Simulation summary

| Crystal | Space group | Case | Method | Remark | Result |
|---|---|---|---|---|---|
| Ge<sub>5</sub>Si | No. 156 | +2% biaxial strain in the (0001) plane, other dimensions held | GFN1-xTB (tight binding) | - | E<sub>strain</sub> 9.251 meV atom⁻¹; average in-plane normal stress (+ tensile, − compressive) 2.914 GPa |
| MgZn2O3 | Cm | -2% biaxial strain in the (001) plane | rigid-ion Morse (force field) | - | E<sub>strain</sub> 5.342 meV atom⁻¹; average in-plane normal stress (+ tensile, − compressive) -3.777 GPa |
| Fe<sub>5</sub>Mn | No. 164 | -0.75% biaxial strain in the (0001) plane | MACE-MPA-0 (machine-learned potential) | - | E<sub>strain</sub> 1.358 meV atom⁻¹; average in-plane normal stress (+ tensile, − compressive) -2.533 GPa |
| O<sub>7</sub>P<sub>2</sub>Si | No. 176 | -1.5% biaxial strain in the (0001) plane | PBEsol | - | E<sub>strain</sub> 2.999 meV atom⁻¹; average in-plane normal stress (+ tensile, − compressive) -2.265 GPa |
| Al<sub>2</sub>NiTa | No. 119 | +1% uniaxial strain along [110] | EAM (force field) | doubtful: it relaxed to a cell whose proportions differ from the given one's by over 8% | E<sub>strain</sub> 0.322 meV atom⁻¹; uniaxial tensile stress (negative in compression) 0.657 GPa |
| Mo<sub>2</sub>Se<sub>7</sub>TeW<sub>2</sub> | No. 8 | -0.75% biaxial strain in the (100) plane | GFN1-xTB (tight binding) | doubtful: it relaxed to a cell whose proportions differ from the given one's by over 8% | E<sub>strain</sub> 1.157 meV atom⁻¹; average in-plane normal stress (+ tensile, − compressive) -1.288 GPa |
| Li<sub>2</sub>NbO<sub>6</sub>Ta | No. 148 | +2% biaxial strain in the (10-10) plane | MACE-MPA-0 (machine-learned potential) | - | E<sub>strain</sub> 8.188 meV atom⁻¹; average in-plane normal stress (+ tensile, − compressive) 5.859 GPa |
| AlGa<sub>4</sub>InP<sub>6</sub> | No. 146 | -2% biaxial strain in the (0001) plane | MACE-MPA-0 (machine-learned potential) | - | E<sub>strain</sub> 9.478 meV atom⁻¹; average in-plane normal stress (+ tensile, − compressive) -3.554 GPa |
| MoS<sub>3</sub>TeW | No. 156 | +3% biaxial strain in the (0001) plane | PET-OMAD-S+D3(BJ) (machine-learned potential) | - | E<sub>strain</sub> 25.32 meV atom⁻¹; average in-plane normal stress (+ tensile, − compressive) 6.982 GPa |
| NbO<sub>6</sub>Sn<sub>2</sub>Ti | No. 107 | -1.5% biaxial strain in the (001) plane | PET-MAD-S 1.6 (machine-learned potential) | - | E<sub>strain</sub> 2.525 meV atom⁻¹; average in-plane normal stress (+ tensile, − compressive) -1.193 GPa |
| ordered W<sub>0.375</sub>Mo<sub>0.625</sub> | No. 35 | +1.2% uniaxial strain along [100] | PET-OMat-S (machine-learned potential) | - | E<sub>strain</sub> 2.595 meV atom⁻¹; uniaxial tensile stress (negative in compression) 4.325 GPa |
| PbRuO4 | P-421m | -3% biaxial strain in the (100) plane | MACE-MPA-0 (machine-learned potential) | - | E<sub>strain</sub> 12.29 meV atom⁻¹; average in-plane normal stress (+ tensile, − compressive) -5.109 GPa |